Computed values

Compound & Symmetry & System & Method & Remark & Result \\
\hline
(112̄0)-oriented ordered InP₀.₅Sb₀.₅ surface & P3m1, trigonal & 4.4 Å thick film & PBE & - & γ_surf 0.28 J/m^2 \\
AgAl₆Au & P4/mmm, tetragonal & - & WC & - & average DOS within approximately ±0.4 eV of the Fermi level 0.405 states/eV per atom \\
NbMo2 & P-3m1 & (10-10) surface, 5.3 Å film & AM05 & doubtful: the cells may differ in a second way, such as a distortion that only some of them made, so their differences needn't come from the stated change & electron work function 3.65 eV \\
ordered Ga₀.₅Al₀.₅N & P3m1, trigonal & Cd_{Al} center (site 1 of 2), sublattice concentration 1/8 & HSEsol & doubtful & total spin moment per cell 1 μ_B \\